rev-vdW-DF2 predicts that one W atom filling a monovacancy 2.2 Å beneath the Nb(110) surface has a height of W above the clean surface's top atoms of -2.26 Å, a displacement of W from the lattice site of 0.02 Å, a distance from W to the nearest Nb of 2.74 Å, a Bader charge of W of -0.70 e and a largest displacement of a host atom of 0.06 Å.